crystal  system  method  remark  TS energy (relative to the isolated molecule and bare glass) [eV]  ΔE‡ relative to the molecule's lowest minimum beside the bond [eV]
amorphous SiO_x network with stoichiometry x = 1.75 (represented by Si40O70)  reaction Si-Si + HBr → Si-Br + H-Si of one molecule with one Si-Si bond, for one 2.35 Å bond taken as typical, between an attacked Si with 3 O and 1 Si nearest neighbours and a leaving Si with 3 O and 1 Si at 106°, 109° and 117° to the bond  rev-vdW-DF2 on r2SCAN+rVV10 geometries  barely checked against measurements; the glass is a bond-switching model; other bonds change too; probably about 0.2 eV too low, to judge by coupled cluster on molecules  1.88  1.93